{"compound": "gaseous Ni(triaz)2", "system": "triaz: 1,3-diisopropyltriazenido", "method": "ωB97M-V//PBE0-D3(BJ)", "remark": "a ground state's spin is unsure", "ground-state spin multiplicity (2S+1)": 1}
{"compound": "amorphous phase of In-Ga-Zn-O with 5:1:3 cation stoichiometry", "system": "In atom (neighbours O at 2.13, 2.13, 2.17, 2.23, 2.30 and 2.51 Å; nearest metal In at 3.16 Å; 5.2 Å from the defect) at an O vacancy (charge +1; the missing O was bonded to 4 In; nearest metals In at 2.0 Å, In at 2.4 Å, In at 2.6 Å, In at 2.6 Å and Zn at 3.3 Å)", "method": "r²SCAN", "remark": "not checked against measurements; a learned potential made the glass; it may ionize in a larger cell; this method's Ga and In couplings were 30 to 70% too small in two measured radicals; the isotropic part lacks core polarization", "¹¹⁵In isotropic hyperfine coupling constant [MHz]": 118, "principal value of A(¹¹⁵In) with the smallest magnitude [MHz]": 116, "¹¹⁵In HFCC (intermediate-magnitude principal component) [MHz]": 116, "strongest principal hyperfine coupling to the indium-115 nucleus [MHz]": 121}